* amorphous InGaZnO4 of low density (5.53 g/cm³), Zn atom (bonded to 4 O at 1.91 to 2.05 Å), defect-free, quenched sample 7: LAK on r2SCAN geometries (remark: such values missed their lab check; a learned potential made the glass) ⁶⁷Zn quadrupolar coupling constant C_Q 22.3 MHz
* amorphous InGaZnO_x (In/Ga/Zn molar ratio 1/1/4), Zn atom (bonded to 4 O; 3.29 Å from the defect) at interstitial H (charge -1; as a hydroxyl; nearest metals Ga at 2.4 Å, Zn at 2.5 Å, Zn at 2.6 Å, Ga at 2.8 Å and Ga at 3.0 Å): r2SCAN (remark: such values missed their lab check; a learned potential made the glass; it may ionize in a larger cell; metals trap two of the electrons, and in HSE06 such forms are almost never as stable as charge +1) ⁶⁷Zn quadrupolar coupling constant C_Q 13.9 MHz, η (EFG) 0.74
* amorphous In-Ga-Zn oxide (In:Ga:Zn = 3:1:2), Zn atom (bonded to 4 O; to 5 O without the defect; 3.80 Å from the defect) at interstitial H (charge -1; as H on metal; nearest metals Zn at 1.7 Å, Ga at 1.8 Å, In at 2.6 Å, Ga at 3.2 Å and Zn at 3.2 Å): LAK on r2SCAN geometries (remark: such values missed their lab check; a learned potential made the glass; usually not the lowest form at this charge) ⁶⁷Zn quadrupolar coupling constant C_Q -19.5 MHz
* amorphous InGaZnO_x (In/Ga/Zn molar ratio 1/1/2), Zn atom (bonded to 4 O; 2.60 Å from the defect) at interstitial H (charge +1; as a hydroxyl; nearest metals Zn at 2.3 Å, Zn at 2.6 Å, Zn at 2.6 Å, In at 2.7 Å and In at 2.8 Å): r2SCAN (remark: such values missed their lab check; a learned potential made the glass) ⁶⁷Zn quadrupolar coupling constant C_Q -25.0 MHz, η (EFG) 0.58
* amorphous Ga-Zn oxide (Ga:Zn = 1:5), Zn atom (bonded to 4 O; 2.25 Å from the defect) at interstitial H (charge -1; as a hydroxyl; nearest metals Zn at 2.2 Å, Ga at 2.3 Å, Zn at 2.5 Å, Zn at 2.6 Å and Zn at 2.7 Å): r2SCAN (remark: such values missed their lab check; a learned potential made the glass; metals trap two of the electrons, and in HSE06 such forms are almost never as stable as charge +1; includes a lasting rearrangement of the glass) ⁶⁷Zn quadrupolar coupling constant C_Q -13.2 MHz, η (EFG) 0.86
* amorphous InGaZnO_x (In/Ga/Zn molar ratio 3/1/1), Zn atom (bonded to 5 O; 3.35 Å from the defect) at an O vacancy (charge 0; the missing O was bonded to 2 In and 1 Zn; nearest metals In at 1.7 Å, Zn at 1.8 Å, In at 1.9 Å, In at 3.3 Å and Zn at 3.3 Å): r2SCAN (remark: such values missed their lab check; a learned potential made the glass; it may ionize in a larger cell; includes a lasting rearrangement of the glass) ⁶⁷Zn quadrupolar coupling constant C_Q -13.4 MHz, η (EFG) 0.46
* amorphous In-Ga-Zn oxide (In:Ga:Zn = 2:1:1), Zn atom (bonded to 3 O; to 4 O without the defect; 2.35 Å from the defect) at an O vacancy holding one H (charge -1; as H on metal; the missing O was bonded to 2 In and 2 Zn; nearest metals Zn at 1.5 Å, In at 2.1 Å, In at 2.2 Å, Zn at 2.4 Å and In at 3.4 Å): LAK on r2SCAN geometries (remark: such values missed their lab check; a learned potential made the glass; it may ionize in a larger cell; metals trap two of the electrons, and in HSE06 such forms are almost never as stable as charge +1) ⁶⁷Zn quadrupolar coupling constant C_Q 55.3 MHz
* amorphous InZnO_x (In/Zn = 1/3), Zn atom (bonded to 3 O and 1 H; to 4 O without the defect; 1.66 Å from the defect) at an O vacancy holding one H (charge +1; as H on metal; the missing O was bonded to 1 In and 3 Zn; nearest metals Zn at 1.7 Å, In at 2.1 Å, Zn at 2.2 Å, Zn at 2.5 Å and Zn at 3.1 Å): LAK on r2SCAN geometries (remark: such values missed their lab check; a learned potential made the glass) ⁶⁷Zn quadrupolar coupling constant C_Q 15.0 MHz
* amorphous InGaZnO_x (In/Ga/Zn molar ratio 4/2/3), Zn atom (bonded to 4 O at 1.89 to 2.12 Å), undefected host, quenched structure no. 3: LAK on r2SCAN geometries (remark: such values missed their lab check; a learned potential made the glass) ⁶⁷Zn quadrupolar coupling constant C_Q -27.0 MHz
* amorphous InZnO_x (In/Zn = 2/1), Zn atom (bonded to 4 O at 1.98 to 2.04 Å), undefected host, quenched structure no. 2: LAK on r2SCAN geometries (remark: such values missed their lab check; a learned potential made the glass) ⁶⁷Zn quadrupolar coupling constant C_Q 11.3 MHz
* amorphous In-Ga-Zn oxide (In:Ga:Zn = 1:3:2), Zn atom (bonded to 5 O at 1.93 to 2.16 Å), defect-free, quenched sample 2: r2SCAN (remark: such values missed their lab check; a learned potential made the glass) ⁶⁷Zn quadrupolar coupling constant C_Q 8.7 MHz, η (EFG) 0.49
* amorphous InGaZnO_x (In/Ga/Zn molar ratio 5/1/6), Zn atom (bonded to 4 O; 2.93 Å from the defect) at interstitial H (charge -1; as H on metal; nearest metals Ga at 1.6 Å, Ga at 2.4 Å, Zn at 2.4 Å, Zn at 2.9 Å and In at 3.2 Å): r2SCAN (remark: such values missed their lab check; a learned potential made the glass; usually not the lowest form at this charge) ⁶⁷Zn quadrupolar coupling constant C_Q 29.3 MHz, η (EFG) 0.49
* amorphous GaZnO_x (Ga/Zn = 1/2), Zn atom (with a share of the trapped electrons; neighbours O at 1.97, 2.02 and 2.18 Å; nearest metal Zn at 2.45 Å; 1.6 Å from the defect) at an O vacancy holding one H (charge -1; as H on metal; the missing O was bonded to 1 Ga and 3 Zn; nearest metals Zn at 1.5 Å, Zn at 1.6 Å, Zn at 1.8 Å, Zn at 2.0 Å and Zn at 3.3 Å): HSE06 on r2SCAN geometries (remark: such values missed their lab check; a learned potential made the glass; metals trap two of the electrons, and in HSE06 such forms are almost never as stable as charge +1) ⁶⁷Zn quadrupolar coupling constant C_Q -22.2 MHz, η (EFG) 0.72
* amorphous InGaZnO_x (In/Ga/Zn molar ratio 1/4/1), Zn atom (bonded to 4 O; to 5 O without the defect; 3.74 Å from the defect) at an O vacancy holding one H (charge +1; as H on metal; the missing O was bonded to 3 Ga; nearest metals Ga at 1.8 Å, Ga at 2.3 Å, Ga at 2.8 Å, Ga at 3.0 Å and Ga at 3.1 Å): HSE06 on r2SCAN geometries (remark: such values missed their lab check; a learned potential made the glass) ⁶⁷Zn quadrupolar coupling constant C_Q -8.3 MHz